DFT-HSE06 gives Be(B)-Be(B) in c-BN (charge -1, spin 1/2, about C2v symmetry, nucleus: B with 4 N at 1.55 to 1.58 Å, 3.96 Å from the atom with the most spin, mean of 2 alike) (remark: in a test radical the isotropic part was over 25% off the all-electron value) an A(¹¹B) principal value (smallest in magnitude) of 1.77 MHz, an intermediate-magnitude principal value of the ¹¹B hyperfine tensor of -2.84 MHz, a largest-magnitude principal value of A(¹¹B) of -3.06 MHz and a core-polarization correction to the ¹¹B Fermi-contact hyperfine coupling of -0.72 MHz.